Simulation summary

PET-MAD-S 1.6 (machine-learned potential) predicts that BaMg2Cu2 (space group I4/mmm, no. 139) has an average volume per atom of 23 Å^3/atom. DFT (r2SCAN) predicts that CsKWO2F4 (space group Cm, no. 8) (under biaxial strain of +3% in the (001) plane) (remark: doubtful: two programs disagree under PBEsol) has an average volume per atom of 19 Å^3/atom.